When AgPbPuO₅ [C2/c] is calculated with r2SCAN+U, the energy of formation is -1.6 eV per atom.